HSE06 gives Bi_{P}^× in tetragonal Ba4PBiO (space group I4mm) (35-atom supercell) a computed widest gap near the Fermi level of 1.168 eV and a computed gap between filled and empty levels of 1.168 eV.
MGGAC predicts that a (11-20)-oriented surface of rhombohedral CsRbO (space group R3m) (d_slab = 10.3 Å) has an ionization energy of 2.03 eV.
PBEsol gives Gd substituting for W in W (space group Im-3m) (1 in 32) a spin polarisation near the Fermi level of -3.10 %, a net spin moment of the cell of 6.891 μB and a largest spin moment on one atom of 6.876 μB.
PBEsol predicts that a (100)-oriented surface of orthorhombic Ca2Al3 (space group Fdd2) (d_slab = 12.7 Å) has a work function of 3.14 eV.
HISS gives Zn8S5SeTe2 (space group P3m1) a computed widest gap near the Fermi level of 1.613 eV and a computed gap between filled and empty levels of 1.613 eV.
optPBE-vdW gives monoclinic BaPdSeS (space group P21/m) a bulk modulus of 38 GPa.
HSE06 predicts that a (001)-oriented surface of tetragonal VMoRu (space group P4/nmm) (d_slab = 9.2 Å) has a density of states within about 0.2 eV of the Fermi level of 0.511 states/eV per atom.
r2SCAN gives a (001)-oriented surface of tetragonal Ba2AgO4 (space group I4/mmm) (d_slab = 6.4 Å) a work function of 3.54 eV.